Q: What does LDA give for scandium aluminum indium nitride (Sc4AlInN6) [C2/m, No. 12] (remark: doubtful: it includes the strain energy of another functional's geometry)?
A: The ΔH_mix relative to Sc2InN3 (Immm) and Sc2AlN3 (Immm) is 7.748 meV per atom.